compound; space group; case; functional; remark; result
ZnTe; F-43m; Er on Zn's site; DD-RSH-CAM; this method missed its lab check; minimum stable charge state -1 e
α-SnO; P4/nmm; N on O's site next to a vacancy of O, charge +1, C1 symmetry, local vibrational mode: the only one; DFT-r2SCAN; its lab check passed, but had no case like this; "harm. freq. 594 cm⁻¹; harmonic wavenumber after ¹⁴N → ¹⁵N isotopic substitution at the defect N atom 580 cm⁻¹"
a single Pd adatom at a B step (with a triangular microfacet) of Hf(0001); -; -; r²SCAN+rVV10; "this method missed its lab check on barriers; the slab's magnetism may be an artefact"; "diffusion barrier for hops on the terrace above the step 0.221 eV; step-edge diffusion barrier (hopping along the step's foot) 0.159 eV; step-edge crossing barrier for a downward hop, referenced to the adatom at the upper edge 1.413 eV; Ehrlich-Schwoebel (ES) barrier, hopping mechanism, as descent saddle minus terrace saddle 1.110 eV; interlayer diffusion barrier by the exchange (push-out) mechanism, from the upper step edge 0.765 eV; Ehrlich-Schwoebel (ES) barrier, exchange mechanism, as descent saddle minus terrace saddle 0.462 eV"
amorphous SiO2 with a surface OH density of 4.1 nm⁻²; -; "band of the N-C stretch of CH3 bonded to N (mixed with the N-C stretch of CH2 bonded to C and N; one mode per cell) at the reacting site after the step O-H* + (O)2Hf(NEtMe)2* → (O)3Hf(NEtMe)* + HNEtMe (earlier: Hf(NEtMe)4 binds at O-H and loses NEtMe as HNEtMe, then the grafted group loses NEtMe as HNEtMe to another O-H), 1.5 nm² surface cell"; rev-vdW-DF2; "such values missed their lab check in r2SCAN+rVV10; one small patch, and a learned potential made the glass; the product may have lower forms"; harm. freq. 1140 cm⁻¹